First-principles data

crystal; space group; system; functional; remark; result; experiment
CsCl-type YbCd; -; substitutional lead on the cadmium site, sublattice concentration 1/16; DFT-r2SCAN; -; substitution energy -0.69 eV; -
CaHgO2; P63/mmc, no. 194; -; DFT-PBEsol; -; "C13 56.51 GPa; C33 257.1 GPa; C44 4.35 GPa; Poisson's ratio νH in the Hill approximation 0.388"; -
MoMnNi14; P4/mmm, no. 123; neutral manganese-on-nickel antisite (site 5 of 5), relative to the pure elements, supercell of 32 atoms; SevenNet-0 (machine-learned potential); -; formation energy 0.16 eV; -
CoPd3Ni4(100) surface; I4/mmm, no. 139; film 9.2 angstroms in thickness; DFT-HSE06; doubtful: it includes the strain energy of another functional's geometry; γ_surf 1.21 J/m2; -
ordered Pb2SnSe2.5Te0.5; P3m1, no. 156; substitutional antimony on the lead site (site 1 of 4), sublattice concentration 1/12; DFT-HSE06; -; "calculated widest gap in the density of states around EF 0.525 eV; calculated energy of the lowest unoccupied state relative to the highest occupied state 0.000 eV"; -
alpha-TeO2; -; -; MACE-MPA-0 (machine-learned potential); -; "C44 29.68 GPa; Poisson's ratio νH in the Hill approximation 0.223"; C44 26.5 GPa (tetragonal, single crystal, 298 K), Poisson's ratio 0.33
Mg3Ir2CuIn3; P-62m, no. 189; substitutional cadmium on the magnesium site, sublattice concentration 1/9; AM05; doubtful: it includes the strain energy of another functional's geometry; substitution energy 0.66 eV; -
AgH3NBr; P21/m, no. 11; substitutional phosphorus on the nitrogen site, sublattice concentration 1/12; SCAN+rVV10; doubtful: it includes the strain energy of another functional's geometry; substitution energy 1.43 eV; -